Simulation summary

1. β-Si3N4(0001) (OH: 6.0 nm⁻², NH: 6.0 nm⁻²), etch step (*N)2(*NH)Si(OH) + HF(g) → (*N)2SiF(OH)···*NH2 (HF adding across the Si-N back bond (to *NH), with a neighbouring group of the surface as the proton's relay), computational cell spanning 1.50 nm² in the surface plane: r2SCAN+rVV10 (remark: the surface is metastable, as it has a lower form) outward dipole moment of the cell with the products adsorbed, relative to the unreacted surface 0.25 e Å
2. Si, In–Sn defect pair (In(Si)–Sn(Si)), charge 0, spin 1/2, about C3v symmetry, nucleus: Si with 4 Si at 2.35 to 2.36 Å, 5.86 Å from the atom with the most spin, mean of 3 alike: DD-PBE0 on HSE06 geometries ∫(ρ↑ − ρ↓) dV over the atom's Voronoi cell 0.015 electrons
3. α-quartz SiO2 (space group P3221), interstitial Ge, in the lowest form on its migration path: r²SCAN (remark: not checked against measurements) Ω_rel for q = +2 with EF at the valence-band maximum 15.3 Å3, trace of the relaxation volume tensor for q = +2, EF at the CBM 45.2 Å3
4. amorphous In-Ga-Zn oxide (In:Ga:Zn = 3:1:2), In atom (bonded to 5 O at 2.04 to 2.34 Å), defect-free, quenched sample 7: LAK on r2SCAN geometries (remark: such values missed their lab check, which had only other elements; a learned potential made the glass) ¹¹⁵In nuclear quadrupole coupling constant (C_Q) -379 MHz
5. outward diffusion of O at the Co/Si-terminated CoSi(100) surface, 1.3 O atoms/nm², from its most stable site up to 2.15 Å deep to that on the surface: BEEF-vdW + harmonic transition-state theory on rescaled rev-vdW-DF2 geometries and vibrations (remark: not checked against measurements) common logarithm of the first-order rate constant (s⁻¹) at 200 °C 9.8, common logarithm of the first-order rate constant (s⁻¹) at 300 °C 10.3, common logarithm of the first-order rate constant (s⁻¹) at 400 °C 10.7
6. W(110) (clean surface), H2O adsorbed on a full inhibitor layer of hexamethyldisilazane (bound by SiMe3(NHSiMe3) → Si2C6H18N* + ½ H2; 2.0 per nm²), cell footprint 1.48 nm²: transition-state theory on r2SCAN+rVV10 (remark: this method missed its lab check on layers' densities and losses; includes a rearrangement of the surface; some of the layer's molecules broke further as it was packed) activation energy for molecular desorption from the Arrhenius equation at 250 °C 0.60 eV, log10 of the attempt frequency for molecular desorption in s⁻¹ at 250 °C 16.8, log10(k_des/s⁻¹) for molecular desorption at 150 °C 9.6, log10(k_des/s⁻¹) for molecular desorption at 250 °C 11.0, log10(k_des/s⁻¹) for molecular desorption at 350 °C 11.9, log10(k_des/s⁻¹) for molecular desorption at 450 °C 12.6
7. aqueous complex-formation reaction Cu(H2O)4⁺ + C2H2N3⁻ = Cu(C2H3N3)(OH)⁰ + 3 H2O, ligand, in any protonation state: 1,2,4-triazole: ωB97M-V/SMD//B3LYP-D4 with no outer waters (remark: this method missed its lab check; the method's mean absolute error on like measurements is 8.1 log units) log10 of the complex formation constant at 25 °C 12.5, standard-state reaction Gibbs free energy (25 °C) -71.5 kJ/mol
8. gas-phase reaction Al2(CH3CH2CH2CH2)2(CH3)4 → 2 Al(CH3CH2CH2CH2)(CH3)2: RPBE//PBE0-D3(BJ) (remark: not checked against measurements) Δ_dissH(298 K) 35.3 kJ/mol
9. gaseous Al(CH3CH(CH2)CH3)2Br, 10 Pa diluted in 100 Pa N2: unimolecular rate theory on ωB97M(2)//PBE0-D3(BJ) (remark: the same calculation in ωB97M-V missed its lab check on main-group rates) log10 of the total unimolecular decomposition rate constant in s⁻¹ at 100 °C, one-step channels -3.8, log10 of the total unimolecular decomposition rate constant in s⁻¹ at 200 °C, one-step channels -0.2, log10 of the total unimolecular decomposition rate constant in s⁻¹ at 300 °C, one-step channels 2.1, log10 of the total unimolecular decomposition rate constant in s⁻¹ at 400 °C, one-step channels 3.8, temperature needed for one-step unimolecular decomposition at a total rate of 0.01 s⁻¹ 145 °C
10. the gas-phase reaction Se(iPr)2 → Se(iPr) + iPr: PBE0-D3(BJ) bond strength as the dissociation enthalpy at T = 298 K 253.9 kJ/mol, reaction entropy at 298 K and 1 bar 204 J/(mol K)
11. gaseous Al(tBu)Cl2, name: (tert-butyl)dichloroaluminium: r2SCAN-D4//ωB97X-D3(BJ) (remark: not checked against measurements) adiabatic electron affinity 1.11 eV, vertical electron detachment energy of the anion 2.06 eV
12. gaseous Al(SMe)3: PBE0-D3(BJ) total dipole moment 0.01 D, HOMO energy, E_HOMO -6.98 eV, calculated HOMO–LUMO gap 6.33 eV, zero-point correction 310.5 kJ/mol, S° at T = 298 K 460 J/(mol K), harmonic vibrational frequency of the most intense IR band 575 1/cm
13. SiBrI3 adsorbed on Si-terminated tetragonal WSi2(112): detailed balance with unit sticking on RPBE//rev-vdW-DF2 (remark: the same calculation in rev-vdW-DF2 missed its lab check on binding energies; an adsorbate has partly split; some starts fell apart, so it may be short-lived) log10(k_des/s⁻¹) at 200 °C 8.6, log10(k_des/s⁻¹) at 300 °C 9.9, log10(k_des/s⁻¹) at 400 °C 10.8
14. low-density a-InGaZnO4 model with ρ = 5.53 g·cm⁻³, O atom (bonded to 1 In, 2 Ga and 1 Zn; 3.92 Å from the defect) at an O vacancy holding one H (charge +1; as H on metal; the missing O was bonded to 2 In and 1 Zn; nearest metals In at 2.1 Å, In at 2.1 Å, Zn at 2.7 Å, Zn at 3.6 Å and Zn at 3.6 Å): HSE06 on r2SCAN geometries (remark: such values missed their lab check; a learned potential made the glass) oxygen-17 quadrupolar coupling C_Q 4.19 MHz
15. HfZrO4 (space group Pc), Cu on Hf's site, polar orthorhombic phase, Hf and Zr in alternate (001) planes, charge -2, spin 1/2, about C1 symmetry, nucleus: Cu with 5 O at 1.99 to 2.21 Å, part of the defect and with the most spin: HSE06 (remark: not checked against measurements) e²Qq/h for ⁶³Cu 126 MHz, EFG asymmetry (Vxx − Vyy)/Vzz 0.16
16. monoclinic HfO2 (space group P21/c, no. 14), W at an interstitial site (W(i)), charge +3, spin 1/2, about C1 symmetry, nucleus: Hf with 7 O at 2.04 to 2.25 Å, 3.86 Å from the atom with the most spin: HSE06 (remark: hardly checked against measurements for such a metal; the isotropic part lacks core polarization) smallest-magnitude principal value of the ¹⁷⁷Hf hyperfine tensor 8.70 MHz, ¹⁷⁷Hf principal hyperfine coupling constant (middle by magnitude) 8.87 MHz, ¹⁷⁷Hf HFC principal value Aii (greatest in magnitude) 10.8 MHz
17. the reaction CCHCHCHC* → CCHCCHC* + H* on Ru(0001): rev-vdW-DF2 dTS(C-H), breaking bond 1.55 Å, rigid-slab imaginary frequency at the first-order saddle point, given as a positive number 805 1/cm, transition-state net Bader charge of the adsorbate -1.29 e, ΔZPE‡ (forward) -0.21 eV
18. amorphous In-Ga-Zn oxide (In:Ga:Zn = 2:1:1), O atom (bonded to 2 In, 1 Ga and 1 Zn; 3.50 Å from the defect) at an O vacancy holding two H (charge +2; as one H on metal and a hydroxyl; the missing O was bonded to 1 In, 1 Ga and 1 Zn; nearest metals Ga at 1.8 Å, Zn at 2.1 Å, In at 2.1 Å, Ga at 3.0 Å and Zn at 3.6 Å): HSE06 on r2SCAN geometries (remark: such values missed their lab check; a learned potential made the glass; includes a lasting rearrangement of the glass) oxygen-17 quadrupolar coupling C_Q 2.60 MHz
19. the reaction cyclo[CH(SiI2)CHCHCHCH]* → cyclo[CH(SiI)CHCHCHCH]* + I* on Si-terminated PtSi(011) (axes b < a < c): rev-vdW-DF2 dTS(Si-I), breaking bond 3.03 Å, rigid-slab imaginary frequency at the first-order saddle point, given as a positive number 59 1/cm, transition-state net Bader charge of the adsorbate -0.96 e, ΔZPE‡ (forward) -0.03 eV
20. gas-phase dissociation Ir(C5Me5)(CO)2 → Ir(C5Me5)(CO) + CO: ωB97M-V//ωB97X-D3(BJ) (remark: not checked against measurements; a ground state's spin is unsure) BDE(0 K) 2.76 eV
21. dissociative electron attachment to gas-phase CHFI yielding F⁻ and CHI: B2GP-PLYP-D3(BJ)//ωB97X-D3(BJ) (remark: not checked against measurements; a ground state's spin is unsure) thermochemical threshold at 0 K 1.50 eV
22. isolated slab with 6 metal-atom layers built from bulk P21/c ZrO2 in the (010) orientation, surface loading of 3 H2O for every 27 Å² of each face: HSE06 on r2SCAN+rVV10 geometries (remark: not checked against measurements; some molecules are loosely bound and turn easily; sensitive to the arrangement of H) absolute electrostatic potential energy difference between the vacuum regions on either side of the slab 0.02 eV, IE shift vs. bare film (from bulk Ev, avg. of both faces) -2.30 eV
23. InP, F at an interstitial site (F(i)), Δμi = 0 for all elements, relative to the elemental phases: rev-vdW-DF2 with HSE06 band edges (remark: a lower state may be missing; not checked against measurements) ΔHf (EF = E_VBM + Eg/2) -2.42 eV, favored charge state for the Fermi level at the gap center -1 e
24. InAs, Sn-on-As substitution (Sn(As)), charge state -1, free-carrier scattering neglected, defect concentration 1 × 10²⁰ cm⁻³: r2SCAN + T-matrix and Boltzmann transport (remark: this method missed its lab check on dopants that give free carriers; the host's gap nearly or wholly closes in this functional) lattice thermal conductivity at 300 K with defect scattering from the mass difference only 22.0 W/(m·K)
25. CoB (space group Pnma), r2SCAN structure, axes b < c < a: GGA-PBEsol (remark: it has a gap, or nearly one, in some functional, so may be no metal) ballistic conductance per unit area across the (001) plane 0.0574 ×10¹⁵ S/m², ballistic conductance per unit area across the (100) plane 0.0607 ×10¹⁵ S/m², ballistic conductance per unit area across the (010) plane 0.0600 ×10¹⁵ S/m², ballistic conductance per unit area across the (110) plane 0.0603 ×10¹⁵ S/m², ballistic conductance per unit area across the (101) plane 0.0605 ×10¹⁵ S/m², ballistic conductance per unit area across the (011) plane 0.0625 ×10¹⁵ S/m²
26. surface-fluorinated α-Al2O3(0001), 15.3 F nm⁻², reaction Al* + 3 F* + 2 CH3OH(g) → Al vacancy + AlF(OCH3)2(g) + 2 HF(g) at a top Al atom (originally bonded to 3 O and 3 F), simulation cell with a 1.37 nm² cross-section parallel to the surface: HSE06-D3(BJ)//r2SCAN+rVV10 (remark: r2SCAN+rVV10 missed its lab check on which materials etch) net reaction energy per atom removed 5.55 eV
27. tetragonal PbTiO3 (space group P4mm), Cu on Pb's site: r2SCAN with HSE06 band edges (remark: this method missed its lab check) highest stable charge state 1 e, lower end of the stable charge-state range -1 e
28. gaseous Ge(OH)3: PBE0-D3(BJ) total dipole moment 1.75 D, HOMO energy, E_HOMO -6.62 eV, calculated HOMO–LUMO gap 3.34 eV, zero-point correction 104.8 kJ/mol, S° at T = 298 K 341 J/(mol K), harmonic vibrational frequency of the most intense IR band 689 1/cm
29. parallel bilayer of PtS2 on H-MoTe2 in AbA CaB stacking, stacking sequence read from the bottom up, capital letters denote anions, lattice-matched by strain: optB86b-vdW (remark: not checked against measurements; sensitive to the choice of valence shells) E − E(AbA BcA) 22.43 meV per unit cell, vdW gap d_vdW (atomic plane to atomic plane) 3.157 Å
30. adsorbed NH3 on clean TaC(100), associative (non-dissociative) adsorption at 0.78 nm⁻²: r2SCAN+rVV10 minimum N-Ta distance between adsorbate N and surface Ta 2.33 Å, largest change in N-H bond length on adsorption 0.002 Å
31. the gas-phase dissociation SiF2(NHMe) → SiF(NHMe) + F: ωB97M-V//ωB97X-D3(BJ) (remark: not checked against measurements) BDE(0 K) 4.32 eV
32. gas-phase silylation Pt(MeCp)(CH3)3 + Si2H6 → Pt(MeCp)(SiH3)(CH3)2 + SiH3CH3: transition-state theory with Eckart tunneling on PW6B95-D3(BJ)//ωB97X-D3(BJ) (remark: not checked against measurements; part of the path wasn't followed, so the barrier may be higher; a far lower saddle may exist) log10 k at 100 °C (high-pressure limit, k in cm³ molecule⁻¹ s⁻¹) -38.0, log10 k at 200 °C (high-pressure limit, k in cm³ molecule⁻¹ s⁻¹) -33.4, log10 k at 300 °C (high-pressure limit, k in cm³ molecule⁻¹ s⁻¹) -30.4, log10 k at 400 °C (high-pressure limit, k in cm³ molecule⁻¹ s⁻¹) -28.3